{"compound": "zinc-blende GaAs", "space_group": "F-43m", "system": "Cu on Ga's site next to Si on Ga's site, charge -1, Cs symmetry", "method": "HSE06 at r2SCAN's lattice", "mean distance from Si to 4 As neighbours (for the defect's Si, 64-site cell, one k-point) [Å]": 2.393}